Within r2SCAN+U, Ba₅Ni₄O₂₁Y₈ [I4/m, No. 87] is found to have a gap slope with pressure of -17.4 meV/GPa, a theoretical gap slope with log volume of 2.32 eV, a theoretical least direct gap slope with log volume of 2.21 eV, a log moment slope with log volume of 0.01 and a hydrostatic bulk modulus of 133 GPa.
Within r2SCAN, AsO₅P [P2₁2₁2₁, No. 19] is found to have a bulk modulus of 120 GPa.